orthorhombic B3 C2 Nb4 (space group Cmcm) by DFT-r2SCAN → √⟨u²⟩ per Cartesian component for Nb at 298 K 0.049 Å, √⟨u²⟩ per Cartesian component for B at 298 K 0.060 Å, √⟨u²⟩ per Cartesian component for C at 298 K 0.058 Å
β-Ca₃Al₂N₄ by DFT-r2SCAN → √⟨u²⟩ per Cartesian component for Ca at 298 K 0.083 Å, √⟨u²⟩ per Cartesian component for Al at 298 K 0.063 Å, √⟨u²⟩ per Cartesian component for N at 298 K 0.074 Å
rhombohedral Co1 Ga2 O6 Ti1 (space group R3) by r2SCAN+U → √⟨u²⟩ per Cartesian component for Co at 298 K 0.068 Å, √⟨u²⟩ per Cartesian component for Ga at 298 K 0.066 Å, √⟨u²⟩ per Cartesian component for Ti at 298 K 0.063 Å, √⟨u²⟩ per Cartesian component for O at 298 K 0.071 Å
Na5Pr4Ge4O16F (space group I-4) by DFT-r2SCAN → √⟨u²⟩ per Cartesian component for Na at 298 K 0.141 Å, √⟨u²⟩ per Cartesian component for Pr at 298 K 0.074 Å, √⟨u²⟩ per Cartesian component for Ge at 298 K 0.074 Å, √⟨u²⟩ per Cartesian component for O at 298 K 0.102 Å, √⟨u²⟩ per Cartesian component for F at 298 K 0.116 Å
triclinic Mg2 O6 Sn1 V1 (space group P1) by r2SCAN+U → √⟨u²⟩ per Cartesian component for Mg at 298 K 0.071 Å, √⟨u²⟩ per Cartesian component for Sn at 298 K 0.057 Å, √⟨u²⟩ per Cartesian component for V at 298 K 0.058 Å, √⟨u²⟩ per Cartesian component for O at 298 K 0.071 Å
orthorhombic Co1 Nb1 P1 (space group Pnma) by DFT-r2SCAN → √⟨u²⟩ per Cartesian component for Nb at 298 K 0.056 Å, √⟨u²⟩ per Cartesian component for Co at 298 K 0.061 Å, √⟨u²⟩ per Cartesian component for P at 298 K 0.058 Å
Ba2CuWO6 (space group I4/mmm) by DFT-r2SCAN → √⟨u²⟩ per Cartesian component for Ba at 298 K 0.081 Å, √⟨u²⟩ per Cartesian component for Cu at 298 K 0.075 Å, √⟨u²⟩ per Cartesian component for W at 298 K 0.058 Å, √⟨u²⟩ per Cartesian component for O at 298 K 0.089 Å
rhombohedral B6 Ba6 O18 Sr1 Zr1 (space group R3̄) by DFT-r2SCAN → √⟨u²⟩ per Cartesian component for Ba at 298 K 0.094 Å, √⟨u²⟩ per Cartesian component for Sr at 298 K 0.088 Å, √⟨u²⟩ per Cartesian component for Zr at 298 K 0.071 Å, √⟨u²⟩ per Cartesian component for B at 298 K 0.086 Å, √⟨u²⟩ per Cartesian component for O at 298 K 0.103 Å
LaAg3S3 (space group R-3) by DFT-r2SCAN → √⟨u²⟩ per Cartesian component for Ag at 298 K 0.155 Å, √⟨u²⟩ per Cartesian component for La at 298 K 0.095 Å, √⟨u²⟩ per Cartesian component for S at 298 K 0.110 Å
monoclinic S3 V1 (space group P2₁/m) by r2SCAN+rVV10 → √⟨u²⟩ per Cartesian component for V at 298 K 0.078 Å, √⟨u²⟩ per Cartesian component for S at 298 K 0.096 Å
tetragonal Al1 Ca1 Ga1 Se4 (space group P4/nbm) by r2SCAN+rVV10 → √⟨u²⟩ per Cartesian component for Ca at 298 K 0.131 Å, √⟨u²⟩ per Cartesian component for Ga at 298 K 0.100 Å, √⟨u²⟩ per Cartesian component for Al at 298 K 0.103 Å, √⟨u²⟩ per Cartesian component for Se at 298 K 0.104 Å
rhombohedral Rb4 Sb2 Zn1 (space group R3̄m) by r2SCAN+rVV10 → √⟨u²⟩ per Cartesian component for Rb at 298 K 0.204 Å, √⟨u²⟩ per Cartesian component for Zn at 298 K 0.166 Å, √⟨u²⟩ per Cartesian component for Sb at 298 K 0.179 Å
monoclinic Mn5 O8 (space group C2/m) by r2SCAN+U → √⟨u²⟩ per Cartesian component for Mn at 298 K 0.065 Å, √⟨u²⟩ per Cartesian component for O at 298 K 0.073 Å
orthorhombic As2 Ca2 Mg1 (space group Cmc2₁) by r2SCAN+rVV10 → √⟨u²⟩ per Cartesian component for Ca at 298 K 0.108 Å, √⟨u²⟩ per Cartesian component for Mg at 298 K 0.100 Å, √⟨u²⟩ per Cartesian component for As at 298 K 0.095 Å
Cd3ZnTe4 (space group P-43m) by r2SCAN+rVV10 → √⟨u²⟩ per Cartesian component for Cd at 298 K 0.148 Å, √⟨u²⟩ per Cartesian component for Zn at 298 K 0.140 Å, √⟨u²⟩ per Cartesian component for Te at 298 K 0.125 Å
Fe3Ga4 (space group C2/m) by DFT-r2SCAN → √⟨u²⟩ per Cartesian component for Fe at 298 K 0.073 Å, √⟨u²⟩ per Cartesian component for Ga at 298 K 0.092 Å